Calculated properties

formula & symmetry & case & functional & surface energy [J/m2] \\
\hline
Mg₂Cu(133) slab & Fddd, orthorhombic & - & r2SCAN & 1.07 \\
Sc₂HfS₄(010) slab & Cmmm, orthorhombic & - & r²SCAN+rVV10 & 0.75 \\
Sc₆TcPd₅(021) slab & Cmmm, orthorhombic & - & r2SCAN & 1.56 \\
Y2Mn5Co12 & R-3m & (01-11) surface & r2SCAN & 1.91 \\